Relaxed structures from a DFT study of an In vacancy near the interface of HfO2 on In-terminated InAs(001)

They can include metastable forms and reference structures, such as a clean host or a free molecule. Learned potentials proposed many of the starting structures, and made any amorphous part.

A periodic cell (As40H2Hf42In47O95, charge -3), relaxed in r2SCAN:
226
Lattice="12.2171 0 0 0 12.2171 0 -0.5656 0.4822 28.2393" pbc="T T T"
O 1.014 12.097 0.08
In 11.738 3.047 0.377
In 8.702 6.937 0.417
In 2.827 5.97 0.478
In 9.049 11.932 0.543
As 0.055 10.56 0.735
In 2.936 11.754 1.174
As 4.382 1.705 1.598
As 4.373 7.773 1.631
As 7.388 4.992 1.706
As 10.62 8.142 1.655
As 1.059 4.62 1.83
As 7.184 10.733 1.84
As 10.232 1.616 1.853
In 2.799 9.51 3.001
In 11.857 12.054 3.082
In 2.769 3.018 3.192
In 11.807 6.391 3.215
In 5.764 0.261 3.301
In 8.777 3.322 3.27
In 5.784 6.343 3.321
In 8.867 9.214 3.311
As 1.16 1.489 4.647
As 1.289 7.919 4.609
As 4.211 4.721 4.713
As 7.331 1.751 4.816
As 10.402 4.761 4.773
As 4.36 10.792 4.801
As 10.319 10.824 4.843
As 7.337 7.769 4.888
In 11.978 3.151 6.209
In 2.742 6.337 6.216
In 2.767 12.317 6.246
In 8.864 0.206 6.347
In 5.76 3.268 6.312
In 11.958 9.314 6.272
In 8.888 6.241 6.366
In 5.858 9.352 6.398
As 4.242 1.689 7.801
As 10.457 1.703 7.829
As 1.229 4.774 7.765
As 4.29 7.783 7.842
As 10.449 7.784 7.838
As 1.288 10.802 7.837
As 7.315 4.756 7.872
As 7.398 10.869 7.913
In 5.785 0.183 9.343
In 2.768 3.273 9.339
In 8.934 3.26 9.33
In 11.968 12.333 9.34
In 5.811 6.303 9.426
In 11.969 6.292 9.407
In 2.801 9.291 9.425
In 8.944 9.291 9.421
As 1.239 1.702 10.849
As 7.384 1.722 10.784
As 10.382 4.808 10.937
As 10.589 10.723 10.927
As 4.363 10.819 10.936
As 4.253 4.808 10.954
As 1.27 7.812 11.016
As 7.371 7.794 10.986
In 8.939 12.314 12.153
In 5.966 3.344 12.318
In 11.903 3.209 12.376
In 2.78 12.381 12.357
In 2.772 6.339 12.616
In 8.875 6.29 12.596
In 5.903 9.338 12.575
In -0.055 9.386 12.736
As 4.455 1.709 13.678
As 10.219 1.698 13.759
As 7.672 10.853 13.892
As 1.212 4.619 14.036
As 7.305 4.708 14.17
As 10.547 7.688 14.165
As 4.263 7.958 14.204
As 1.52 11.064 14.254
In 5.982 12.411 15.14
In 11.859 0.447 15.31
In 3.065 3.209 15.266
In 8.516 2.744 15.518
In 11.493 5.578 15.55
In 5.546 6.103 15.552
In 9.362 9.55 15.601
In 3.255 9.751 15.971
O 11.076 10.811 16.063
O 10.066 4.158 16.198
O 3.881 4.911 16.211
O 5.213 10.847 16.28
O 6.632 1.703 16.529
O 2.763 1.781 16.698
O -0.136 2.009 16.847
H 8.308 9.343 16.958
O 9.418 1.724 17.233
O 1.593 9.239 17.362
O 10.955 8.33 17.648
O 5.625 6.337 17.748
O 8.459 6.529 17.709
Hf -0.256 10.093 17.74
O 11.808 5.352 17.781
Hf 10.719 3.235 17.871
O 4.151 9.078 17.87
Hf 1.466 1.699 18.081
Hf 3.91 5.286 18.217
Hf 5.705 10.386 18.207
Hf 5.833 1.828 18.349
O 0.833 11.933 18.3
O 4.714 3.384 18.446
Hf 10.271 6.713 18.546
O 7.555 11.403 18.537
O 10.151 10.897 18.626
O 4.911 12.296 18.58
O 2.3 3.924 18.725
Hf 9.096 0.496 18.816
O 2.305 6.536 18.783
Hf 7.109 6.823 19.045
O 6.943 8.894 19.01
Hf 2.596 8.673 19.123
O 9.755 4.588 19.234
O 7.551 2.017 19.346
O 0.12 3.091 19.26
Hf 0.784 5.183 19.529
O 2.581 1.237 19.742
O 10.039 2.119 19.708
O 0.482 9.623 19.708
Hf 8.677 9.955 19.73
O 2.934 10.566 19.847
O 9.047 7.767 19.912
O 11.774 6.871 20.04
O 7.241 5.068 20.132
O 4.366 5.101 20.242
O 4.363 7.871 20.233
O 5.381 10.466 20.291
Hf 3.42 3.227 20.406
Hf 8.489 3.482 20.387
Hf 1.25 11.524 20.395
Hf 4.257 12.12 20.542
O 4.989 1.903 20.556
O 11.753 12.559 20.565
O 9.02 11.826 20.719
Hf 11.587 2.389 21.141
O 2.143 5.011 21.157
O 1.839 7.878 21.195
Hf -0.052 8.449 21.324
O 10.251 9.537 21.258
O -0.25 4.532 21.46
O 6.887 7.319 21.476
Hf 5.632 8.943 21.54
Hf 3.467 6.588 21.568
O 7.717 9.764 21.728
O 1.354 2.567 21.821
O 2.656 12.173 21.895
O 9.767 3.236 22.043
O 5.838 12.357 21.967
O 6.964 3.298 22.077
O 8.844 5.833 22.128
Hf 8.888 7.965 22.05
Hf 10.585 11.546 22.069
O 0.409 10.498 22.174
Hf 6.857 5.323 22.286
O 3.761 2.993 22.457
O 10.849 7.388 22.65
Hf 5.522 1.959 22.69
O 5.004 5.775 22.708
O 4.114 8.259 22.739
O 11.341 1.172 22.755
Hf 10.587 5.146 22.832
Hf 1.446 4.457 23.006
Hf 7.228 11.436 23.223
O 9.05 12.427 23.24
Hf 2.348 1.435 23.286
O 5.673 10.116 23.293
O 2.721 5.897 23.61
O 0.143 5.705 23.909
Hf 9.905 1.955 23.974
O 8.678 8.057 24.017
O 10.771 10.645 23.975
O 4.094 0.995 24.142
O 11.23 3.53 24.117
O 6.736 1.083 24.155
Hf 0.696 10.562 24.35
O 1.846 3.106 24.448
O 6.865 5.287 24.371
O 0.366 8.525 24.491
O 1.117 12.6 24.459
Hf 4.326 9.21 24.58
O 9.864 5.677 24.696
Hf 4.774 6 24.719
O 2.703 10.427 24.784
O 8.497 3.019 24.939
O 5.947 7.845 24.915
Hf 10.614 7.806 24.886
O 7.943 10.605 24.96
O 3.51 7.509 25.376
O 10.691 0.999 25.544
O 4.249 4.209 25.498
Hf 1.492 7.059 25.482
Hf 7.558 8.685 25.715
Hf 11.593 4.718 25.777
Hf 9.89 11.193 25.824
Hf 8.269 4.918 25.874
Hf 7.084 1.809 26.015
O 9.775 9.151 26.126
O 5.121 10.418 26.052
O -0.134 11.092 26.114
Hf 3.956 12.195 26.079
O 1.394 5.119 26.152
O 11.614 6.732 26.198
Hf 0.397 0.919 26.358
Hf 2.607 3.526 26.376
O 2.447 1.433 26.549
O 8.214 6.815 26.585
O 5.367 1.152 26.698
H 5.474 6.117 26.748
O 8.314 12.67 26.688
O 0.153 2.957 26.87
O 6.979 3.662 26.938
O 10.013 4.422 27.035
O 1.677 7.716 27.248
O 6.979 8.917 27.644
In 5.365 4.702 27.915
O 3.501 11.367 27.867
O 3.267 4.625 28.001
O 10.207 11.414 27.978
In 5.147 9.93 28.22

A periodic cell (As40H2Hf42In47O95, charge -1), relaxed in r2SCAN:
226
Lattice="12.2171 0 0 0 12.2171 0 -0.5656 0.4822 28.2393" pbc="T T T"
In 5.944 9.322 0.108
In 11.868 2.813 0.229
In 2.772 5.92 0.235
In 5.91 3.487 0.309
O 0.597 0.755 0.359
In 8.981 6.963 0.363
In 9.028 11.916 0.493
As 4.429 1.599 1.436
As 4.379 7.673 1.563
As 1.139 4.511 1.73
As 7.566 5.061 1.71
As 0.474 9.748 1.743
As 10.105 1.693 1.753
As 7.231 10.75 1.906
As 10.825 8.07 2.013
In 12.154 0.146 2.401
In 2.98 3.07 3.067
In 5.758 0.29 3.229
In 2.711 9.01 3.191
In 8.768 3.297 3.335
In 5.902 6.361 3.292
In 12.057 6.113 3.361
In 8.979 9.428 3.468
As 1.293 1.498 4.456
As 4.256 10.746 4.626
As 4.343 4.721 4.713
As 10.642 11.043 4.686
As 10.42 4.68 4.844
As 7.352 1.656 4.854
As 1.311 7.633 4.938
As 7.442 7.801 4.862
In 12.045 3.023 6.145
In 11.932 9.333 6.249
In 2.737 12.271 6.16
In 8.98 0.107 6.287
In 5.81 3.205 6.318
In 5.827 9.34 6.281
In 2.876 6.135 6.402
In 8.919 6.228 6.389
As 4.238 1.625 7.77
As 10.513 1.633 7.82
As 1.244 4.62 7.831
As 1.32 10.764 7.821
As 7.42 10.807 7.846
As 7.349 4.717 7.877
As 4.373 7.763 7.861
As 10.478 7.769 7.851
In 8.987 3.211 9.296
In 12.003 12.271 9.341
In 5.823 12.354 9.29
In 2.788 3.158 9.39
In 11.998 6.245 9.398
In 5.868 6.27 9.44
In 8.943 9.241 9.421
In 2.846 9.268 9.404
As 7.419 1.677 10.745
As 1.245 1.618 10.895
As 4.266 4.778 10.945
As 10.399 4.771 10.925
As 10.592 10.685 10.935
As 4.404 10.787 10.913
As 1.301 7.789 10.994
As 7.391 7.759 11.02
In 8.886 12.229 12.176
In 5.967 3.272 12.275
In 11.9 3.162 12.369
In 2.821 12.316 12.363
In 2.771 6.302 12.608
In 8.906 6.252 12.592
In 5.945 9.357 12.589
In -0.047 9.336 12.723
As 4.494 1.641 13.667
As 10.204 1.648 13.73
As 1.227 4.561 14.005
As 7.735 10.75 13.96
As 7.327 4.648 14.109
As 10.575 7.631 14.165
As 4.266 7.946 14.157
As 1.498 11.035 14.236
In 6.023 12.334 15.126
In 3.095 3.157 15.226
In 11.817 0.434 15.347
In 8.537 2.698 15.523
In 11.52 5.519 15.524
In 5.576 6.079 15.454
In 9.516 9.345 15.85
In 3.235 9.714 15.986
O 3.916 4.893 16.076
O 11.1 10.809 16.105
O 10.065 4.13 16.153
O 5.152 10.812 16.252
O 6.698 1.688 16.458
O 2.746 1.739 16.64
O -0.128 2.036 16.797
H 8.166 9.383 16.913
O 9.45 1.685 17.22
O 1.568 9.288 17.363
O 5.628 6.357 17.612
O 8.48 6.565 17.645
O 10.887 8.389 17.576
O 11.802 5.378 17.704
Hf -0.238 10.162 17.826
Hf 10.718 3.241 17.864
O 4.128 9.074 17.864
Hf 1.47 1.753 18.054
Hf 3.876 5.32 18.085
Hf 5.683 10.371 18.213
Hf 5.867 1.819 18.304
O 0.787 11.994 18.309
O 4.739 3.384 18.35
Hf 10.288 6.739 18.541
O 4.919 12.297 18.53
O 2.306 3.937 18.582
O 7.541 11.429 18.588
O 2.315 6.563 18.686
O 10.119 10.895 18.668
Hf 9.103 0.511 18.856
Hf 7.095 6.821 18.946
O 6.94 8.898 18.98
O 0.115 3.119 19.237
O 9.759 4.637 19.177
Hf 2.555 8.717 19.152
O 7.575 2.055 19.295
Hf 0.781 5.203 19.476
O 2.606 1.337 19.707
O 10.024 2.174 19.666
O 0.484 9.671 19.759
Hf 8.635 9.986 19.784
O 2.898 10.641 19.811
O 9.018 7.78 19.875
O 7.208 5.089 20.045
O 11.799 6.885 19.988
O 4.388 5.186 20.063
Hf 3.529 3.247 20.244
O 4.344 7.979 20.267
O 5.35 10.457 20.284
Hf 8.489 3.54 20.358
Hf 1.221 11.593 20.439
O 5.075 1.892 20.453
Hf 4.255 12.137 20.505
O 11.673 0.364 20.563
O 9.01 11.859 20.804
O 2.189 4.95 21.021
O 1.871 7.872 21.068
Hf 11.514 2.375 21.16
O 10.237 9.523 21.302
O -0.268 4.55 21.416
Hf -0.028 8.467 21.446
Hf 3.479 6.588 21.456
O 6.811 7.295 21.503
Hf 5.628 8.962 21.606
O 7.673 9.741 21.73
O 1.21 2.529 21.88
O 2.66 12.253 21.863
O 9.753 3.247 22.006
O 6.946 3.281 22.02
O 8.783 5.758 22.028
Hf 8.827 7.881 21.97
O 5.79 12.317 21.98
Hf 10.578 11.523 22.143
O 0.395 10.673 22.169
O 3.722 2.921 22.283
Hf 6.798 5.279 22.253
O 10.732 7.286 22.527
Hf 5.497 1.941 22.632
O 4.883 5.53 22.579
O 11.261 1.153 22.804
Hf 1.398 4.438 22.829
Hf 10.512 5.112 22.822
O 4.283 8.033 22.894
Hf 2.3 1.479 23.294
Hf 7.221 11.439 23.32
O 2.591 6.063 23.428
O 5.661 10.092 23.393
O 0.495 8.46 23.483
O 9.133 12.256 23.521
O 0.141 5.668 23.809
O 8.69 8.103 23.964
O 6.702 1.073 24.113
O 11.231 3.529 24.147
O 10.872 10.34 24.055
O 4.071 1.124 24.158
Hf 9.994 1.917 24.212
O 1.93 3.274 24.346
O 6.819 5.404 24.31
Hf 0.825 10.566 24.376
Hf 4.706 6.172 24.493
O 2.915 10.656 24.461
Hf 10.67 8.281 24.578
O 1.219 12.621 24.597
O 9.767 5.555 24.65
Hf 4.328 9.264 24.727
Hf 1.401 7.15 24.886
O 8.42 2.968 24.952
O 7.772 10.57 25.085
O 5.886 7.863 25.168
O 4.204 4.533 25.386
O 3.354 7.562 25.406
Hf 11.568 4.886 25.727
Hf 7.663 8.608 25.747
O 1.109 9.063 25.715
O 10.789 1.065 25.768
Hf 8.237 4.856 25.841
O 11.654 7.025 25.772
Hf 6.899 1.795 26.006
Hf 9.813 11.266 26.02
Hf 3.644 12.278 25.975
O 9.723 9.123 26.131
O 1.402 5.524 26.211
O -0.245 11.175 26.221
Hf 2.564 3.788 26.278
O 4.666 10.381 26.437
O 2.55 1.779 26.537
O 8.166 6.718 26.648
O 8.252 0.588 26.651
Hf 0.584 0.935 26.694
O 5.269 0.935 26.706
O 0.339 3.211 26.692
O 6.804 3.65 26.939
O 10.055 4.459 27.001
O 2.087 11.638 27.186
In 0.869 9.926 27.591
O 7.161 8.924 27.713
O 3.416 4.729 27.933
H 1.33 7.946 27.93
O 9.84 11.135 27.937

A periodic cell (As40H2Hf42In47O95, charge -3), relaxed in r2SCAN:
226
Lattice="12.2171 0 0 0 12.2171 0 -0.5656 0.4822 28.2393" pbc="T T T"
In 5.941 9.359 0.135
In 11.889 2.87 0.234
O 0.651 0.855 0.269
In 5.771 3.297 0.352
In 2.826 5.957 0.409
In 8.749 6.739 0.46
In 9.129 11.958 0.6
As 4.267 1.432 1.502
As 10.709 7.959 1.639
As 7.41 4.803 1.747
As 4.478 7.674 1.659
As 1.142 4.516 1.8
As 10.3 1.651 1.883
As 0.707 9.84 1.892
As 7.285 10.74 1.921
In 0.304 0.175 2.316
In 2.958 3.044 3.134
In 5.784 0.255 3.245
In 11.884 6.216 3.227
In 2.869 9.155 3.21
In 9.088 9.228 3.317
In 8.806 3.214 3.367
In 5.93 6.258 3.353
As 1.31 1.505 4.563
As 10.643 10.939 4.617
As 4.328 4.676 4.772
As 10.438 4.671 4.842
As 1.324 7.627 4.812
As 4.37 10.755 4.751
As 7.37 1.598 4.89
As 7.475 7.763 4.857
In 12.043 3.041 6.176
In 11.959 9.276 6.18
In 9.018 12.203 6.243
In 2.771 12.261 6.206
In 5.832 3.166 6.337
In 5.904 9.284 6.329
In 2.803 6.143 6.36
In 8.939 6.199 6.382
As 4.265 1.608 7.822
As 10.5 1.584 7.8
As 1.316 10.722 7.813
As 1.246 4.619 7.869
As 7.364 4.695 7.892
As 4.364 7.72 7.851
As 10.506 7.746 7.851
As 7.46 10.773 7.895
In 8.998 3.17 9.285
In 12.011 12.25 9.317
In 5.85 12.325 9.31
In 2.803 3.154 9.403
In 5.865 6.245 9.433
In 12.003 6.239 9.411
In 2.856 9.246 9.387
In 8.984 9.208 9.431
As 7.434 1.659 10.767
As 1.248 1.6 10.892
As 10.4 4.748 10.928
As 10.619 10.668 10.948
As 4.409 10.762 10.923
As 4.276 4.766 10.969
As 7.399 7.735 11.021
As 1.312 7.783 11.008
In 8.913 12.213 12.177
In 5.981 3.261 12.283
In 11.91 3.15 12.364
In 2.829 12.304 12.358
In 8.912 6.231 12.588
In 2.78 6.297 12.612
In 5.955 9.335 12.585
In -0.03 9.332 12.73
As 4.495 1.637 13.671
As 10.212 1.642 13.735
As 1.225 4.56 14.009
As 7.738 10.746 13.96
As 7.328 4.646 14.122
As 10.573 7.63 14.165
As 4.271 7.943 14.167
As 1.51 11.036 14.247
In 6.029 12.334 15.125
In 3.096 3.163 15.223
In 11.83 0.435 15.347
In 8.539 2.698 15.517
In 11.517 5.528 15.525
In 5.58 6.081 15.462
In 9.501 9.36 15.828
In 3.236 9.718 15.984
O 10.062 4.137 16.15
O 3.912 4.901 16.078
O 11.096 10.81 16.095
O 5.16 10.813 16.25
O 6.695 1.688 16.459
O 2.743 1.749 16.64
O -0.13 2.048 16.791
H 8.179 9.376 16.927
O 9.451 1.692 17.213
O 1.561 9.288 17.358
O 5.622 6.368 17.619
O 8.472 6.573 17.65
O 10.887 8.391 17.572
O 11.795 5.388 17.706
Hf -0.244 10.164 17.817
Hf 10.713 3.25 17.86
O 4.121 9.084 17.861
Hf 1.463 1.758 18.051
Hf 3.866 5.334 18.087
Hf 5.676 10.38 18.213
Hf 5.857 1.83 18.302
O 4.733 3.399 18.341
O 0.785 11.999 18.292
Hf 10.284 6.752 18.545
O 4.912 12.306 18.521
O 2.298 3.953 18.583
O 7.536 11.436 18.576
O 2.305 6.578 18.687
O 10.113 10.898 18.651
Hf 9.099 0.516 18.848
Hf 7.09 6.83 18.954
O 6.931 8.908 18.982
O 0.111 3.126 19.226
O 9.752 4.645 19.172
Hf 2.544 8.729 19.152
O 7.571 2.063 19.284
Hf 0.77 5.214 19.481
O 2.609 1.352 19.695
O 10.017 2.184 19.659
O 0.478 9.679 19.75
Hf 8.631 9.993 19.779
O 2.893 10.655 19.797
O 9.011 7.793 19.877
O 7.198 5.092 20.037
O 11.792 6.9 19.988
O 4.378 5.197 20.06
Hf 3.524 3.258 20.244
O 4.328 7.994 20.262
O 5.342 10.471 20.28
O 5.076 1.903 20.435
Hf 8.479 3.548 20.352
Hf 1.215 11.599 20.437
O 11.677 0.381 20.54
Hf 4.251 12.153 20.502
O 9.014 11.867 20.777
O 2.179 4.968 21.025
Hf 11.513 2.394 21.149
O 1.859 7.894 21.072
O 10.228 9.541 21.293
O -0.285 4.564 21.39
Hf 3.466 6.605 21.462
O 6.799 7.304 21.497
Hf -0.033 8.497 21.463
Hf 5.618 8.975 21.603
O 7.665 9.75 21.726
O 2.655 12.266 21.847
O 1.215 2.556 21.852
O 6.948 3.288 22.017
O 9.742 3.262 21.996
O 8.768 5.782 22.012
Hf 8.812 7.902 21.981
O 5.795 12.336 21.969
Hf 10.572 11.539 22.135
O 0.385 10.678 22.152
O 3.74 2.923 22.269
Hf 6.786 5.287 22.262
O 10.721 7.319 22.526
Hf 5.505 1.943 22.64
O 4.867 5.537 22.572
O 11.259 1.165 22.777
Hf 1.37 4.474 22.835
Hf 10.499 5.142 22.806
O 4.281 8.038 22.885
Hf 2.299 1.51 23.275
O 2.565 6.098 23.423
O 5.627 10.117 23.366
Hf 7.209 11.443 23.354
O 0.486 8.504 23.508
O 9.106 12.291 23.469
O 0.107 5.713 23.779
O 8.686 8.116 23.974
O 10.863 10.389 24.044
O 4.069 1.128 24.135
O 6.678 1.061 24.14
O 11.25 3.541 24.101
Hf 9.984 1.941 24.173
O 1.941 3.295 24.309
O 6.797 5.395 24.301
Hf 0.813 10.587 24.412
O 2.892 10.657 24.449
O 1.189 0.431 24.536
Hf 4.69 6.213 24.482
O 9.72 5.505 24.627
Hf 10.652 8.342 24.586
Hf 4.329 9.296 24.738
O 8.398 2.94 24.944
Hf 1.375 7.19 24.921
O 5.885 7.889 25.135
O 7.732 10.58 25.101
O 4.177 4.598 25.399
O 3.338 7.608 25.389
O 10.765 1.097 25.732
Hf 11.537 4.902 25.702
O 11.6 7.041 25.75
Hf 7.657 8.596 25.807
O 1.052 9.097 25.785
Hf 8.205 4.83 25.854
Hf 6.918 1.774 26.042
Hf 3.655 12.315 25.963
O 1.355 5.526 26.129
O 9.701 9.173 26.13
Hf 9.817 11.306 26.081
O -0.251 11.229 26.221
Hf 2.532 3.846 26.275
O 4.66 10.411 26.436
O 2.56 1.833 26.479
Hf 0.59 1 26.625
O 0.322 3.249 26.637
O 8.099 6.681 26.634
O 8.265 0.58 26.73
O 5.262 0.962 26.732
O 6.782 3.616 26.948
O 10.033 4.453 26.99
O 2.085 11.708 27.105
O 7.073 8.843 27.721
In 0.872 10.034 27.669
H 1.433 7.833 27.854
O 3.348 4.703 27.963
O 9.919 11.182 27.98

A periodic cell (As40H2Hf42In47O95, charge -2, net moment 1 μB), relaxed in r2SCAN:
226
Lattice="12.2171 0 0 0 12.2171 0 -0.5656 0.4822 28.2393" pbc="T T T"
In 5.94 9.341 0.123
In 11.877 2.841 0.233
O 0.623 0.808 0.315
In 5.838 3.392 0.328
In 2.794 5.942 0.331
In 8.857 6.847 0.412
In 9.073 11.929 0.551
As 4.348 1.512 1.463
As 4.427 7.674 1.616
As 7.48 4.926 1.734
As 10.195 1.67 1.817
As 1.137 4.511 1.769
As 10.766 8.012 1.839
As 0.608 9.791 1.821
As 7.257 10.736 1.922
In 0.102 0.148 2.359
In 2.968 3.05 3.098
In 5.772 0.271 3.236
In 2.788 9.076 3.214
In 11.97 6.162 3.307
In 5.91 6.306 3.328
In 8.781 3.249 3.357
In 9.034 9.32 3.407
As 1.3 1.495 4.508
As 4.33 4.692 4.745
As 4.312 10.75 4.691
As 10.641 10.99 4.657
As 10.425 4.668 4.848
As 7.357 1.622 4.878
As 1.316 7.627 4.886
As 7.453 7.775 4.868
In 12.043 3.025 6.16
In 11.941 9.305 6.221
In 2.751 12.262 6.186
In 5.817 3.183 6.331
In 5.863 9.312 6.309
In 8.998 12.259 6.271
In 2.839 6.133 6.388
In 8.927 6.208 6.391
As 4.248 1.613 7.799
As 10.505 1.605 7.813
As 1.317 10.741 7.821
As 1.242 4.614 7.853
As 7.353 4.702 7.888
As 4.367 7.739 7.86
As 10.489 7.754 7.855
As 7.438 10.787 7.876
In 8.991 3.187 9.294
In 5.833 12.338 9.304
In 12.006 12.258 9.333
In 2.793 3.153 9.4
In 11.998 6.239 9.407
In 5.865 6.255 9.44
In 8.961 9.221 9.429
In 2.849 9.255 9.4
As 7.424 1.665 10.759
As 1.245 1.606 10.898
As 10.397 4.757 10.929
As 10.604 10.673 10.945
As 4.405 10.772 10.922
As 4.269 4.77 10.96
As 7.393 7.744 11.024
As 1.304 7.783 11.004
In 8.899 12.218 12.179
In 5.972 3.264 12.281
In 11.903 3.154 12.369
In 2.823 12.307 12.364
In 8.908 6.239 12.593
In 2.774 6.298 12.612
In 5.949 9.343 12.59
In -0.041 9.331 12.729
As 4.492 1.637 13.671
As 10.205 1.643 13.735
As 1.223 4.559 14.01
As 7.734 10.747 13.963
As 7.325 4.645 14.118
As 10.571 7.629 14.168
As 4.266 7.942 14.165
As 1.501 11.034 14.244
In 6.023 12.333 15.128
In 3.093 3.158 15.226
In 11.821 0.433 15.348
In 8.535 2.697 15.522
In 11.516 5.522 15.527
In 5.576 6.078 15.46
In 9.503 9.355 15.838
In 3.232 9.714 15.987
O 3.911 4.896 16.079
O 11.094 10.808 16.101
O 10.061 4.132 16.153
O 5.153 10.811 16.253
O 6.694 1.686 16.461
O 2.742 1.742 16.641
O -0.131 2.041 16.795
H 8.168 9.372 16.922
O 9.448 1.687 17.218
O 1.562 9.286 17.362
O 5.623 6.361 17.617
O 8.473 6.567 17.649
O 10.884 8.388 17.575
O 11.796 5.382 17.706
Hf -0.244 10.161 17.822
Hf 10.713 3.244 17.864
O 4.122 9.077 17.864
Hf 1.464 1.753 18.053
Hf 3.868 5.326 18.088
Hf 5.676 10.374 18.215
Hf 5.86 1.823 18.306
O 4.733 3.39 18.347
O 0.783 11.995 18.302
Hf 10.283 6.744 18.545
O 4.913 12.3 18.527
O 2.299 3.944 18.584
O 7.536 11.431 18.582
O 2.307 6.57 18.688
O 10.113 10.895 18.66
Hf 9.098 0.512 18.853
Hf 7.09 6.823 18.952
O 6.932 8.901 18.983
O 0.11 3.121 19.233
O 9.753 4.639 19.176
Hf 2.547 8.722 19.153
O 7.57 2.058 19.291
Hf 0.773 5.207 19.48
O 2.604 1.343 19.702
O 10.018 2.177 19.664
O 0.478 9.674 19.756
Hf 8.63 9.988 19.782
O 2.893 10.647 19.805
O 9.012 7.785 19.877
O 7.2 5.089 20.042
O 11.793 6.892 19.989
O 4.38 5.19 20.063
Hf 3.523 3.251 20.246
O 4.333 7.985 20.265
O 5.344 10.463 20.283
O 5.073 1.896 20.445
Hf 8.482 3.542 20.357
Hf 1.216 11.595 20.439
Hf 4.25 12.144 20.506
O 11.672 0.371 20.552
O 9.009 11.861 20.791
O 2.181 4.958 21.025
O 1.863 7.882 21.071
Hf 11.512 2.383 21.156
O 10.23 9.531 21.299
O -0.279 4.555 21.403
Hf 3.47 6.596 21.461
O 6.803 7.298 21.502
Hf -0.034 8.481 21.455
Hf 5.621 8.967 21.606
O 7.667 9.744 21.729
O 1.212 2.542 21.866
O 2.656 12.259 21.857
O 6.945 3.283 22.021
O 9.745 3.252 22.003
O 8.773 5.769 22.02
Hf 8.817 7.89 21.977
O 5.79 12.326 21.976
Hf 10.573 11.53 22.139
O 0.388 10.675 22.161
O 3.73 2.922 22.278
Hf 6.789 5.281 22.259
O 10.724 7.301 22.527
Hf 5.499 1.941 22.638
O 4.872 5.532 22.577
O 11.261 1.157 22.792
Hf 1.381 4.455 22.833
Hf 10.503 5.126 22.815
O 4.28 8.034 22.891
Hf 2.297 1.495 23.285
Hf 7.213 11.441 23.337
O 2.575 6.08 23.427
O 5.641 10.104 23.38
O 0.487 8.482 23.496
O 9.117 12.275 23.492
O 0.121 5.69 23.794
O 8.687 8.109 23.97
O 4.068 1.125 24.147
O 6.687 1.066 24.129
O 11.24 3.534 24.124
O 10.865 10.368 24.051
Hf 9.988 1.928 24.193
O 1.934 3.284 24.328
O 6.805 5.397 24.307
Hf 0.817 10.577 24.394
Hf 4.695 6.193 24.489
O 2.901 10.656 24.457
O 9.739 5.524 24.639
Hf 10.66 8.314 24.581
O 1.202 12.634 24.568
Hf 4.326 9.28 24.733
Hf 1.385 7.168 24.904
O 8.408 2.951 24.952
O 7.751 10.575 25.093
O 5.884 7.876 25.152
O 4.187 4.567 25.396
O 3.343 7.586 25.398
Hf 11.549 4.894 25.715
O 10.775 1.08 25.751
Hf 8.218 4.841 25.849
O 11.622 7.032 25.759
Hf 7.659 8.604 25.776
O 1.075 9.079 25.75
Hf 6.908 1.781 26.026
Hf 3.648 12.296 25.97
O 9.711 9.149 26.13
Hf 9.815 11.285 26.055
O 1.373 5.525 26.17
O -0.248 11.202 26.223
Hf 2.543 3.819 26.278
O 4.661 10.394 26.438
O 2.554 1.807 26.508
O 8.13 6.698 26.64
O 8.256 0.579 26.695
O 5.264 0.945 26.721
Hf 0.587 0.968 26.662
O 0.328 3.23 26.665
O 6.788 3.63 26.946
O 10.042 4.455 26.998
O 2.087 11.674 27.147
In 0.872 9.979 27.63
O 7.116 8.883 27.718
H 1.374 7.897 27.898
O 3.375 4.718 27.951
O 9.882 11.156 27.964
